α-cristobalite SiO$_2$(101) surface with 4.9 single silanol groups per nm², band of the O-H stretch of weakly hydrogen-bonded OH bonded to Si (the higher in wavenumber of 2 such; 2 modes per cell) at the reacting site before the step O-H* + Si(nPr)Cl3 → O-Si(nPr)Cl2* + HCl, cell area 1.6 nm² / r2SCAN+rVV10 (remark: such values missed their lab check in r2SCAN+rVV10; rough for a hydrogen-bonded group) / Morse estimate of the anharmonic vibrational wave number 3582 1/cm